Calculated properties

interstitially dissolved oxygen at the asymmetric 22° boundary between (10 -9 -1 7) and (5 -11 6 7) facing planes in hcp ruthenium, site no. 70 of 136 in order of increasing energy from a machine-learning potential, 0.84 solutes per nm²
functional: DFT-r2SCAN
shortest O-Ru distance: 1.98 Å
Bader charge of the O solute: -0.98 e
Voronoi volume of the O solute: 10.2 Å³